Calculated properties

orthorhombic MgCd₃O₄ in Cmmm, no. 65, electrons by HSE06 + SOC → thermoelectric power at 900 K and a carrier density of 1e+18 cm⁻³ -438 uV/K, thermoelectric power at 900 K and a carrier density of 1e+19 cm⁻³ -245 uV/K, thermoelectric power at 900 K and a carrier density of 1e+20 cm⁻³ -90 uV/K
monoclinic KPrSiS₄ in P2₁, no. 4 by r²SCAN → index of refraction (polarization at polar angle 3° from z, azimuth 0° from x) 1.943, index of refraction for b-polarized light 2.147, index of refraction (polarization at polar angle 87° from z, azimuth 180° from x) 2.199